Computed values

CuScSnS3 (P21/m) was studied in r²SCAN, where its magnitude of the Sc quadrupole coupling constant equals 5.74 MHz, its highest ν_NQR(Sc) equals 1.10 MHz, its V_zz(Sn) equals -4.87 ×10²¹ V/m² and its asymmetry parameter of the electric field gradient at Sn equals 0.91.
KNpTaO6 (Imma) was studied in r2SCAN+U, where its magnitude of the Ta quadrupole coupling constant equals 1517 MHz and its highest ν_NQR(Ta) equals 325 MHz.
Ag2NiVS4 (P-42m) was studied in r²SCAN, where its magnitude of the S quadrupole coupling constant equals 6.27 MHz and its highest ν_NQR(S) equals 3.47 MHz.
Ti4ZnBi2 (I4/mcm) was studied in r²SCAN, where its magnitude of the Zn quadrupole coupling constant equals 11.8 MHz, its highest ν_NQR(Zn) equals 3.55 MHz, its V_zz(Bi) equals -8.89 ×10²¹ V/m², its asymmetry parameter of the electric field gradient at Bi equals 0.84, its magnitude of the Bi quadrupole coupling constant equals 90.7 MHz and its highest ν_NQR(Bi) equals 14.2 MHz.
Within r²SCAN, Cu2NiSnS4 (C2) is found to have a magnitude of the Ni quadrupole coupling constant of 25.1 MHz, a highest ν_NQR(Ni) of 12.9 MHz, a V_zz(Sn) of 2.03 ×10²¹ V/m² and an asymmetry parameter of the electric field gradient at Sn of 0.46.
Within r2SCAN+U, CaCoFeF6 (P42nm) is found to have a magnitude of the Co quadrupole coupling constant of 96.3 MHz, a highest ν_NQR(Co) of 20.6 MHz, a V_zz(Fe) of 18.2 ×10²¹ V/m² and an asymmetry parameter of the electric field gradient at Fe of 0.22.
Ca4MgGa2 (R-3m) was studied in r²SCAN, where its magnitude of the Ga quadrupole coupling constant equals 3.93 MHz and its highest ν_NQR(Ga) equals 1.96 MHz.
ScNiZn11 (C2/m) was studied in r²SCAN, where its magnitude of the Ni quadrupole coupling constant equals 4.54 MHz and its highest ν_NQR(Ni) equals 2.28 MHz.
NiMnTe3 (R-3) was studied in r²SCAN, where its magnitude of the Mn quadrupole coupling constant equals 6.07 MHz, its highest ν_NQR(Mn) equals 1.82 MHz, its V_zz(Te) equals -22.9 ×10²¹ V/m² and its asymmetry parameter of the electric field gradient at Te equals 0.30.
Within r2SCAN+rVV10, niobium oxytrifluoride (Cmcm) is found to have a magnitude of the O quadrupole coupling constant of 1.25 MHz and a highest ν_NQR(O) of 0.343 MHz.
Ti3TaNb (C2/m) was studied in r²SCAN, where its magnitude of the Nb quadrupole coupling constant equals 37.7 MHz and its highest ν_NQR(Nb) equals 6.17 MHz.
Ca2Ni4GeSi3 (P-4m2) was studied in r²SCAN, where its magnitude of the Ge quadrupole coupling constant equals 45.4 MHz and its highest ν_NQR(Ge) equals 7.56 MHz.
RbGa2Bi2 (I4/mmm) was studied in r2SCAN+rVV10, where its magnitude of the Ga quadrupole coupling constant equals 8.49 MHz, its highest ν_NQR(Ga) equals 4.24 MHz, its V_zz(Bi) equals -12.1 ×10²¹ V/m², its asymmetry parameter of the electric field gradient at Bi equals 0.00, its magnitude of the Bi quadrupole coupling constant equals 124 MHz and its highest ν_NQR(Bi) equals 20.6 MHz.
Within r²SCAN, Ir2ZnIn (P4/mmm) is found to have a magnitude of the In quadrupole coupling constant of 9.55 MHz and a highest ν_NQR(In) of 1.59 MHz.
Within r2SCAN+U+rVV10, RbVBr3 (P63/mmc) is found to have a magnitude of the V quadrupole coupling constant of 0.328 MHz, a highest ν_NQR(V) of 0.070 MHz, a V_zz(Br) of -12.4 ×10²¹ V/m², an asymmetry parameter of the electric field gradient at Br of 0.56, a magnitude of the Br quadrupole coupling constant of 92.8 MHz and a highest ν_NQR(Br) of 48.8 MHz.
LaBiAl2O6 (Imm2) was studied in r²SCAN, where its magnitude of the Bi quadrupole coupling constant equals 152 MHz, its highest ν_NQR(Bi) equals 23.3 MHz, its V_zz(Al) equals -0.52 ×10²¹ V/m², its asymmetry parameter of the electric field gradient at Al equals 0.16, its magnitude of the Al quadrupole coupling constant equals 1.84 MHz and its highest ν_NQR(Al) equals 0.548 MHz.
BaSrMg2Sn2 (P-3m1) was studied in r²SCAN, where its magnitude of the Sr quadrupole coupling constant equals 4.79 MHz, its highest ν_NQR(Sr) equals 0.799 MHz, its V_zz(Mg) equals 2.70 ×10²¹ V/m², its asymmetry parameter of the electric field gradient at Mg equals 0.00, its magnitude of the Mg quadrupole coupling constant equals 13.0 MHz and its highest ν_NQR(Mg) equals 3.89 MHz.
Within r2SCAN+rVV10, SrAg2SnSe2S2 (C2) is found to have a magnitude of the S quadrupole coupling constant of 18.9 MHz and a highest ν_NQR(S) of 10.1 MHz.
Sc2HfZr (R3m) was studied in r²SCAN, where its magnitude of the Zr quadrupole coupling constant equals 12.7 MHz and its highest ν_NQR(Zr) equals 3.82 MHz.
Within r²SCAN, LaPdIn2 (Cmcm) is found to have a magnitude of the In quadrupole coupling constant of 149 MHz and a highest ν_NQR(In) of 24.9 MHz.
Ca2CuHfSe5 (Cmc21) was studied in r²SCAN, where its magnitude of the Hf quadrupole coupling constant equals 671 MHz and its highest ν_NQR(Hf) equals 144 MHz.
Within r²SCAN, ZrNb2AlB8 (P6/mmm) is found to have a magnitude of the Nb quadrupole coupling constant of 24.5 MHz, a highest ν_NQR(Nb) of 4.08 MHz, a V_zz(Al) of 0.84 ×10²¹ V/m², an asymmetry parameter of the electric field gradient at Al of 0.00, a magnitude of the Al quadrupole coupling constant of 2.98 MHz and a highest ν_NQR(Al) of 0.894 MHz.
Sr2Au4In2Ga (I4/mmm) was studied in r²SCAN, where its magnitude of the Ga quadrupole coupling constant equals 34.0 MHz and its highest ν_NQR(Ga) equals 17.0 MHz.
Bi2BrF5 (Immm) was studied in r²SCAN, where its magnitude of the Br quadrupole coupling constant equals 149 MHz and its highest ν_NQR(Br) equals 75.8 MHz.
Mo2NiPd6 (Fmmm) was studied in r²SCAN, where its magnitude of the Ni quadrupole coupling constant equals 11.7 MHz and its highest ν_NQR(Ni) equals 5.83 MHz.
CaAu8Al4 (I4/mmm) was studied in r²SCAN, where its magnitude of the Al quadrupole coupling constant equals 4.01 MHz and its highest ν_NQR(Al) equals 1.16 MHz.
Within r2SCAN+U+rVV10, TlAgMn2Br6 (C2/c) is found to have a magnitude of the Mn quadrupole coupling constant of 9.46 MHz and a highest ν_NQR(Mn) of 2.57 MHz.
Within r2SCAN+rVV10, C20H30MnN16O4S2 (P-1) is found to have a magnitude of the S quadrupole coupling constant of 34.8 MHz and a highest ν_NQR(S) of 17.4 MHz.
VCoB3 (Cmcm) was studied in r²SCAN, where its magnitude of the Co quadrupole coupling constant equals 12.3 MHz and its highest ν_NQR(Co) equals 2.59 MHz.
Within r2SCAN+rVV10, CsCrSnSe4 (Pm) is found to have a magnitude of the Cr quadrupole coupling constant of 1.78 MHz, a highest ν_NQR(Cr) of 1.00 MHz, a V_zz(Sn) of -2.49 ×10²¹ V/m² and an asymmetry parameter of the electric field gradient at Sn of 0.02.
ScTiRu2 (P4/mmm) was studied in r²SCAN, where its magnitude of the Ti quadrupole coupling constant equals 4.01 MHz, its highest ν_NQR(Ti) equals 0.860 MHz, its V_zz(Ru) equals -1.26 ×10²¹ V/m², its asymmetry parameter of the electric field gradient at Ru equals 0.40, its magnitude of the Ru quadrupole coupling constant equals 14.1 MHz and its highest ν_NQR(Ru) equals 4.09 MHz.
RbMnICl2 (P21/m) was studied in r2SCAN+U+rVV10, where its magnitude of the Mn quadrupole coupling constant equals 42.5 MHz, its highest ν_NQR(Mn) equals 11.7 MHz, its V_zz(I) equals 22.6 ×10²¹ V/m², its asymmetry parameter of the electric field gradient at I equals 0.39, its magnitude of the I quadrupole coupling constant equals 377 MHz and its highest ν_NQR(I) equals 110 MHz.